DFT results

## Hf1 S5 Se3 Sn3 (space group No. 6), Se$_{\mathrm{S}}^{0}$ center (site 5 of 5), 36-atom host supercell, chemical potentials taken from the elemental phases
SOGGA11 results
remark: doubtful: it includes the strain energy of another functional's geometry
energy of formation: 0.26 eV

## Ag2 Mg1 S4 Si1 (space group No. 121), v$_{\mathrm{Mg}}^{0}$ center, 32-atom host supercell, chemical potentials taken from the elemental phases
PBEsol+D3(BJ) results
remark: doubtful: it includes the strain energy of another functional's geometry
energy of formation: 4.48 eV

## ordered PbS$_{0.2}$Se$_{0.6}$Te$_{0.2}$ (space group No. 8), v$_{\mathrm{Se}}^{0}$ center (site 2 of 3), 30-atom host supercell, chemical potentials taken from the elemental phases
hybrid DFT (HSE06) results
remark: doubtful: it includes the strain energy of another functional's geometry
energy of formation: 2.46 eV

## Nb1 W7 (space group No. 166), W$_{\mathrm{Nb}}^{0}$ center, 32-atom simulation cell, Nb-rich chemical potentials
DFT (PBEsol) results
energy of formation: 0.30 eV

## Ge2 Sc7 Te2 (space group No. 44), Ge$_{\mathrm{i}}^{0}$ center, 33-atom host supercell, chemical potentials taken from the elemental phases
r²SCAN+SOC results
remark: doubtful: it includes the strain energy of another functional's geometry
energy of formation: -0.09 eV

## Al5 In1 (space group No. 123), v$_{\mathrm{Al}}^{0}$ center (site 3 of 3), 54-atom simulation cell, In-rich chemical potentials
SevenNet-l3i5 (machine-learned potential) results
energy of formation: 0.30 eV

## ordered TiNiCuIn$_{0.5}$Al$_{0.5}$ (space group No. 115), v$_{\mathrm{Ti}}^{0}$ center (14-fold site), 32-atom host supercell, chemical potentials taken from the elemental phases
SG4 results
remark: doubtful: it includes the strain energy of another functional's geometry
energy of formation: 2.41 eV

## Mo1 Ta1 (space group No. 129), v$_{\mathrm{Mo}}^{0}$ center (14-fold site), 32-atom simulation cell, Ta-rich chemical potentials
DFT (r2SCAN) results
energy of formation: 3.73 eV

## GaAl6As6Sb (space group R3m), neutral Al vacancy (site 5 of 6), 42-atom cell, from the pure elements
DFT (r2SCAN) results
remark: doubtful
energy of formation: 4.06 eV

## GeSi7C7Sn (space group Cm), neutral Si vacancy (site 4 of 7), 48-atom cell, from the pure elements
SG4 results
remark: doubtful: it includes the strain energy of another functional's geometry
energy of formation: 1.72 eV

## Ge1 Pt3 Si3 Ti1 (space group No. 6), v$_{\mathrm{Si}}^{0}$ center (next to 5 Pt, 2 Si and 1 Ti), 32-atom host supercell, chemical potentials taken from the elemental phases
r²SCAN+SOC results
remark: doubtful: it includes the strain energy of another functional's geometry
energy of formation: 0.66 eV

## Ag2 Hg1 Sn1 Te4 (space group No. 121), v$_{\mathrm{Te}}^{0}$ center, 32-atom host supercell, chemical potentials taken from the elemental phases
optB88-vdW results
remark: doubtful: it includes the strain energy of another functional's geometry
energy of formation: 1.06 eV